Q: What does r2SCAN give for a titanium dopant on a magnesium site (Ti_Mg) in B1 magnesium oxide?
A: The shortest Ti–O bond length, q = 0 is 2.17 angstrom and the off-center displacement of Ti (charge state 0) is 0.00 angstrom.

Q: What does DD-RSH-CAM give for interstitial Ti in bixbyite In2O3 (space group Ia-3) (remark: this charge state isn't settled)?
A: The shortest Ti–O bond length, q = +4 is 1.85 angstrom and the shortest Ti–O bond length, q = +3 is 1.97 angstrom.

Task: estimate the HSE06 result for a titanium interstitial defect (Ti_i) in sinoite (disilicon dinitride oxide).
Answer: shortest Ti–O bond length, q = +3 2.06 angstrom, shortest Ti–O bond length, q = +2 2.17 angstrom, shortest Ti–O bond length, q = +1 2.24 angstrom, shortest Ti–N bond length, q = 0 2.19 angstrom, shortest Ti–N bond length, q = -1 2.27 angstrom and shortest Ti–O bond length, q = -2 1.78 angstrom

Task: estimate the r2SCAN result for interstitial Ti in rhombohedral YOF (space group R-3m).
Answer: shortest Ti–O bond length, q = +4 1.84 angstrom, shortest Ti–O bond length, q = +3 2.02 angstrom, shortest Ti–O bond length, q = +2 2.16 angstrom, shortest Ti–O bond length, q = +1 2.20 angstrom and shortest Ti–O bond length, q = 0 2.28 angstrom

Task: estimate the r2SCAN result for a titanium dopant on a tantalum site (Ti_Ta) in B-tantalum pentoxide (space group C2/c) (remark: this charge state isn't settled).
Answer: shortest Ti–O bond length, q = +1 1.79 angstrom and off-center displacement of Ti (charge state +1) 0.21 angstrom

Task: estimate the HSE06 result for a titanium interstitial defect (Ti_i) in wurtzite zinc oxide (remark: this charge state isn't settled).
Answer: shortest Ti–O bond length, q = +4 1.80 angstrom and shortest Ti–O bond length, q = +3 1.86 angstrom

Q: What does DD-RSH-CAM give for a titanium dopant on a lithium site (Ti_Li) in ferroelectric lithium niobate?
A: The shortest Ti–O bond length, q = 0 is 1.92 angstrom and the off-center displacement of Ti (charge state 0) is 0.15 angstrom.

Task: estimate the HSE06 result for a titanium dopant on an aluminum site (Ti_Al) in alpha-alumina (space group R-3c) (remark: this charge state isn't settled).
Answer: shortest Ti–O bond length, q = +1 1.86 angstrom, off-center displacement of Ti (charge state +1) 0.04 angstrom, shortest Ti–O bond length, q = 0 1.91 angstrom, off-center displacement of Ti (charge state 0) 0.05 angstrom, shortest Ti–O bond length, q = -1 2.02 angstrom and off-center displacement of Ti (charge state -1) 0.08 angstrom

Q: What does HSE06 give for a titanium dopant on a tungsten site (Ti_W) in tungsten trioxide (space group P21/c) (remark: this charge state isn't settled)?
A: The shortest Ti–O bond length, q = +2 is 1.76 angstrom, the off-center displacement of Ti (charge state +2) is 0.63 angstrom, the shortest Ti–O bond length, q = +1 is 1.77 angstrom, the off-center displacement of Ti (charge state +1) is 0.48 angstrom, the shortest Ti–O bond length, q = -2 is 1.74 angstrom and the off-center displacement of Ti (charge state -2) is 0.07 angstrom.

Q: What does HSE06 give for a titanium dopant on a zirconium site (Ti_Zr) in antiferroelectric lead zirconate (remark: this charge state isn't settled)?
A: The shortest Ti–O bond length, q = +2 is 1.81 angstrom, the off-center displacement of Ti (charge state +2) is 0.20 angstrom, the shortest Ti–O bond length, q = 0 is 1.85 angstrom, the off-center displacement of Ti (charge state 0) is 0.10 angstrom, the shortest Ti–O bond length, q = -1 is 1.95 angstrom and the off-center displacement of Ti (charge state -1) is 0.03 angstrom.

Task: estimate the HSE06 result for a titanium dopant on a dysprosium site (Ti_Dy) in C-type dysprosium oxide (substitutional site 8a, coordination number 6 with O ligands, mean bond length at the site 2.28 Å).
Answer: shortest Ti–O bond length, q = +1 1.99 angstrom, off-center displacement of Ti (charge state +1) 0.02 angstrom, shortest Ti–O bond length, q = 0 2.12 angstrom, off-center displacement of Ti (charge state 0) 0.00 angstrom, shortest Ti–O bond length, q = -1 2.25 angstrom and off-center displacement of Ti (charge state -1) 0.00 angstrom

Q: What does HSE06 give for a titanium dopant on a germanium site (Ti_Ge) in rutile germanium dioxide (space group P42/mnm)?
A: The shortest Ti–O bond length, q = 0 is 1.92 angstrom, the off-center displacement of Ti (charge state 0) is 0.00 angstrom, the shortest Ti–O bond length, q = -1 is 1.98 angstrom and the off-center displacement of Ti (charge state -1) is 0.00 angstrom.

Task: estimate the HSE06 result for a titanium interstitial defect (Ti_i) in m-hafnium oxide.
Answer: shortest Ti–O bond length, q = +4 1.81 angstrom, shortest Ti–O bond length, q = +3 1.89 angstrom, shortest Ti–O bond length, q = +2 1.92 angstrom, shortest Ti–O bond length, q = +1 2.02 angstrom, shortest Ti–O bond length, q = 0 2.04 angstrom and shortest Ti–O bond length, q = -1 2.05 angstrom

Q: What does DD-RSH-CAM give for a titanium dopant on a cerium site (Ti_Ce) in ceria (CeO2) (space group Fm-3m)?
A: The shortest Ti–O bond length, q = +4 is 1.89 angstrom, the off-center displacement of Ti (charge state +4) is 0.76 angstrom, the shortest Ti–O bond length, q = +3 is 1.84 angstrom, the off-center displacement of Ti (charge state +3) is 0.75 angstrom, the shortest Ti–O bond length, q = +2 is 1.86 angstrom and the off-center displacement of Ti (charge state +2) is 0.60 angstrom.

Q: What does r2SCAN give for Ti on Hf's site in HfSiO4 (space group I41/amd) (remark: this charge state isn't settled)?
A: The shortest Ti–O bond length, q = +1 is 1.92 angstrom and the off-center displacement of Ti (charge state +1) is 0.17 angstrom.

Q: What does r2SCAN give for a titanium interstitial defect (Ti_i) in B-niobium pentoxide?
A: The shortest Ti–O bond length, q = +4 is 1.83 angstrom and the shortest Ti–O bond length, q = +3 is 1.87 angstrom.